Simulation summary

r2SCAN+rVV10 gives 4-hydroxypent-3-en-2-one (acetylacetone enol) adsorbed on the bare GaN (10-10) facet (molecularly adsorbed at 1.01 per nm²) (remark: not checked against measurements; at best metastable, as a reacted form is lower in r2SCAN+rVV10) an adsorption energy (negative if bound) of -2.54 eV.
r2SCAN+rVV10 predicts that iPrOH adsorbed on a free monolayer of MoS2 (molecularly adsorbed at 0.72 per nm²) (remark: not checked against measurements) has an adsorption energy (negative if bound) of -0.33 eV.
r2SCAN+rVV10 gives CH4 adsorbed on hydroxylated monoclinic HfO2(-111), with 2.3 terminal OH and 2.3 bridging OH per nm² (coverage 0.76 per nm², intact) (remark: not checked against measurements) an adsorption energy (negative if bound) of -0.30 eV.
RPBE//rev-vdW-DF2 predicts that POF3 on Mo(110) (remark: the same calculation in rev-vdW-DF2 missed its lab check) has an adsorption energy E_ads (negative = bound) of -0.71 eV and an energy of formation from H2O(g), PH3(g), HF(g) and H2(g) of -1.94 eV.
rev-vdW-DF2//r2SCAN+rVV10 gives N2H4 on the hydroxylated (111) surface of cubic bixbyite Y2O3, 3.1 bridging OH nm⁻² (molecularly adsorbed at 0.52 per nm²) (remark: not checked against measurements) an adsorption energy (negative if bound) of -1.17 eV.
RPBE//rev-vdW-DF2 gives HF on O/Rh(111) at an O precoverage of 11.9 atoms/nm² (surface cell area 1.01 nm²) (remark: the same calculation in rev-vdW-DF2 missed its lab check on clean surfaces) an adsorption energy E_ads (negative = bound) of -0.01 eV and a change in E_ads with respect to the pristine surface (positive = less strongly bound) of 0.04 eV.
rev-vdW-DF2//r2SCAN+rVV10 gives C2H4 adsorbed on amorphous InGaZnO4 with 6.9 OH per nm² (coverage 0.86 per nm², intact) (remark: not checked against measurements; one small patch, and a learned potential made the glass; the surface is metastable, as it has a lower form; a bond of the surface opens) an adsorption energy (negative if bound) of -0.67 eV.
RPBE-D3//r2SCAN+rVV10 gives atomic H adsorbed on β-Si3N4(0001) with 6.0 F and 6.0 NH per nm² (at an adsorbate coverage of 0.67 per square nanometre) (remark: not checked against measurements) an adsorption energy (negative if bound) of -0.07 eV and an adsorption energy referenced to half a gas-phase H2 molecule of 2.22 eV.
rev-vdW-DF2 gives HF adsorbed at the Ru/Si-terminated (110) face of CsCl-type RuSi (remark: this method missed its lab check) an adsorption energy E_ads (negative = bound) of -0.18 eV.
RPBE-D3//r2SCAN+rVV10 gives Ti(OiPr)4 adsorbed on hydroxylated monoclinic ZrO2(-111), with 4.5 bridging OH per nm² (molecularly adsorbed at 0.56 per nm²) (remark: not checked against measurements; a bond of the surface opens) an adsorption energy (negative if bound) of -2.49 eV.
RPBE-D3//r2SCAN+rVV10 gives HCl adsorbed on fluorinated rutile TiO2(110), with 5.2 terminal F and 5.2 bridging F per nm² (coverage 0.87 per nm², intact) (remark: not checked against measurements; depends on the slab's thickness; the surface is metastable, as it has a lower form) an adsorption energy (negative if bound) of -0.20 eV.
rev-vdW-DF2 predicts that SiH2Me2 adsorbed on bare Cu(111) (molecularly adsorbed at 1.14 per nm²) (remark: the same calculation in r2SCAN+rVV10 missed its lab check) has an adsorption energy (negative if bound) of -0.46 eV.
r2SCAN+rVV10//rev-vdW-DF2 predicts that SiHCl3 adsorbed on Si-terminated CoSi2(111) (remark: the same calculation in rev-vdW-DF2 missed its lab check) has an adsorption energy E_ads (negative = bound) of -0.41 eV and an E_form (ref. HCl(g), SiH4(g), H2(g)) of -2.94 eV.
vdW-DF2 gives GeH4 adsorbed on the clean TiN(100) surface (molecularly adsorbed at 0.86 per nm²) (remark: the same calculation in r2SCAN+rVV10 missed its lab check; the program warned about an electronic state) an adsorption energy (negative if bound) of -0.30 eV.
rev-vdW-DF2 predicts that Al(CH3)2F* on Al-terminated Al3Ta(110) (remark: this method missed its lab check) has an adsorption energy E_ads (negative = bound) of -1.55 eV and a formation energy relative to Al(s), CH4(g), HF(g) and H2(g) of -1.65 eV.
r2SCAN+rVV10//rev-vdW-DF2 predicts that AlH3(N(CH3)3) adsorbed at the Al/Ir-terminated (110) face of IrAl (remark: the same calculation in rev-vdW-DF2 missed its lab check) has an adsorption energy E_ads (negative = bound) of -4.23 eV and a formation energy relative to Al(s), CH4(g), NH3(g) and H2(g) of -1.30 eV.
HSE06-D3//r2SCAN+rVV10 predicts that B2H6 adsorbed on Ge(100)-(2×1), with one H on each dimer atom (coverage 0.78 per nm², intact) (remark: not checked against measurements) has an adsorption energy (negative if bound) of -0.28 eV.
RPBE//rev-vdW-DF2 predicts that adsorbed HCHO on Si-terminated C54-TiSi2(111) (remark: the same calculation in rev-vdW-DF2 missed its lab check) has an adsorption energy E_ads (negative = bound) of -0.81 eV and an E_form (ref. CH4(g), H2O(g), H2(g)) of 1.56 eV.
r2SCAN+rVV10 predicts that GaMe3 adsorbed on α-cristobalite SiO2(101) with 2.4 OSiMe3 and 2.4 OH per nm² (molecularly adsorbed at 0.61 per nm²) (remark: not checked against measurements; distant slab atoms move, so it may depend on the cell's size; one of several forms of this termination) has an adsorption energy (negative if bound) of -0.68 eV.
RPA+rSE@PBEsol//r2SCAN+rVV10 predicts that SiH4 adsorbed on Si(110), with one H on each top Si atom (coverage 0.80 per nm², intact) (remark: not checked against measurements) has an adsorption energy (negative if bound) of -0.15 eV.
RPA@PBEsol//r2SCAN+rVV10 gives H2S adsorbate on a bare diamond(100) slab, symmetric (2×1) dimer reconstruction (molecularly adsorbed at 0.99 per nm²) (remark: this method missed its lab check; at best metastable, as a reacted form is lower in r2SCAN+rVV10) an adsorption energy (negative if bound) of -0.14 eV.
r2SCAN+rVV10 predicts that Si(OEt)4 adsorbed on bare NiSi(010), in the setting Pnma, whose b is the shortest axis (molecularly adsorbed at 0.44 per nm²) (remark: not checked against measurements; the thin slab distorts; the surface is metastable, as it has a lower form) has an adsorption energy (negative if bound) of -1.59 eV.
r2SCAN+rVV10 gives H(ads) on amorphous Al2O3, OH coverage 7.2 groups/nm² (at an adsorbate coverage of 0.90 per square nanometre) (remark: not checked against measurements; a self-trapped state could be lower; one small patch, and a learned potential made the glass; the surface is metastable, as it has a lower form; a bond of the surface opens) an adsorption energy (negative if bound) of -0.25 eV and an adsorption energy referenced to half a gas-phase H2 molecule of 2.09 eV.
HSE06-D3//r2SCAN+rVV10 gives HF adsorption on fluorinated bixbyite In2O3(111), F coverage 10.1 nm⁻² (molecularly adsorbed at 0.56 per nm²) (remark: not checked against measurements; one of several forms of this termination) an adsorption energy (negative if bound) of -1.03 eV.
rev-vdW-DF2 predicts that SiMe3Cl adsorbed on W(110), with half a layer of O in threefold hollows (2×1) (molecularly adsorbed at 0.88 per nm²) (remark: not checked against measurements; at best metastable, as a reacted form is lower in r2SCAN+rVV10) has an adsorption energy (negative if bound) of -0.55 eV.
vdW-DF2 predicts that H2 on a (2×2)-O overlayer at hcp hollows on Ru(0001), θ_O = 1/4 ML (molecularly adsorbed at 0.99 per nm²) (remark: not checked against measurements; partly dissociated, with a bond stretched by over 18%) has an adsorption energy (negative if bound) of -0.21 eV.
r2SCAN+rVV10//rev-vdW-DF2 gives HF adsorbed on Si-terminated MnP-type RhSi(011) (axes b < a < c) (remark: the same calculation in rev-vdW-DF2 missed its lab check) an adsorption energy E_ads (negative = bound) of -0.35 eV.
r2SCAN+rVV10 predicts that HfCl4 adsorbed on hydroxylated tetragonal SrTiO3(001), SrO-terminated, with 3.3 OH bridging two Sr and 3.3 lattice OH per nm² (molecularly adsorbed at 0.83 per nm²) (remark: not checked against measurements; the real surface's reconstruction is left out; the surface is metastable, as it has a lower form; a bond of the surface opens) has an adsorption energy (negative if bound) of -4.20 eV.
rev-vdW-DF2 gives RuF4 adsorbed on the Al-terminated (100) face of RuAl after preadsorption of 5.6 CH3 species per nm² (surface cell area 1.07 nm²) (remark: this method missed its lab check on clean surfaces; the layer rearranges into a higher form than its reference, and a lower one may exist) an adsorption energy E_ads (negative = bound) of -6.99 eV and a change in E_ads with respect to the pristine surface (positive = less strongly bound) of 1.40 eV.
rev-vdW-DF2 gives iPrOH adsorbed on bare Ta(110) (molecularly adsorbed at 0.81 per nm²) (remark: the same calculation in r2SCAN+rVV10 missed its lab check; at best metastable, as a reacted form is lower in r2SCAN+rVV10) an adsorption energy (negative if bound) of -1.11 eV.
RPA@PBEsol//r2SCAN+rVV10 gives NH3 adsorbed on θ-TaN(0001), with a full layer of NH in the places of the next N (coverage 1.12 per nm², intact) (remark: not checked against measurements; an idealized termination) an adsorption energy (negative if bound) of -0.15 eV.
ωB97M-V//r2SCAN+rVV10 gives Mo(CO)6 adsorbed on the clean MgO(100) surface (molecularly adsorbed at 0.71 per nm²) (remark: not checked against measurements; a bond of the surface opens) an adsorption energy (negative if bound) of -0.43 eV.